{"formula": "Si3N4", "sg": "P63/m, #176", "case": "β-Si3N4 type, [0001] tension, other stress components relaxed", "xc": "DFT-r2SCAN", "interatomic distance of the most elongated Si-N neighbor pair at 0% strain in tension [Å]": 1.735, "interatomic distance of the most elongated Si-N neighbor pair at 1% strain in tension [Å]": 1.743, "interatomic distance of the most elongated Si-N neighbor pair at 2.5% strain in tension [Å]": 1.754, "interatomic distance of the most elongated Si-N neighbor pair at 5% strain in tension [Å]": 1.775, "interatomic distance of the most elongated Si-N neighbor pair at 7.5% strain in tension [Å]": 1.796, "interatomic distance of the most elongated Si-N neighbor pair at 10% strain in tension [Å]": 1.819}